r²SCAN run on low-density a-InGaZnO4 model with ρ = 5.53 g·cm⁻³, Zn atom (bonded to 4 O; 3.15 Å from the defect) at an O vacancy holding two H (charge +2; as one H on metal and a hydroxyl; the missing O was bonded to 2 In and 2 Zn; nearest metals In at 1.9 Å, In at 2.1 Å, Zn at 2.4 Å, Zn at 3.1 Å and Ga at 3.6 Å) (remark: not checked against measurements; a learned potential made the glass; without the cell's charged background, about 0.2 eV higher per unit of positive charge; with the core hole its sign may differ) finished: initial-state Zn 1s core-level binding energy shift relative to the Zn average in the defect-free film = 0.62 eV, Zn 1s BE shift (initial state only, same atom, defective minus pristine) = 0.39 eV